Calculated properties

cubic Y2O3 (Ia-3, cubic), N replacing O neighboring a vacant Y site, charge 0, spin 1, on the Y site with 6 O at a mean 2.28 Å, about C1 symmetry, nucleus: O with 4 Y at 2.29 to 2.31 Å, 3.71 Å from the atom with the most spin | PBEsol on HSE06 geometries | isotropic ¹⁷O hyperfine coupling a: -0.73 MHz | axial ¹⁷O hyperfine coupling b (A∥ = a + 2b): -0.68 MHz | net spin on the atom (in its Voronoi cell): 0.007 electrons